{"formula": "intermetallic Pt8ZnIn5Ga2", "sg": "Amm2", "xc": "r²SCAN", "remark": "doubtful: the cell and its end members may not have kept one structure", "energy of mixing from Pt4Zn3Ga and Pt4In3Ga in the I4/mmm structure [meV/atom]": 10.27}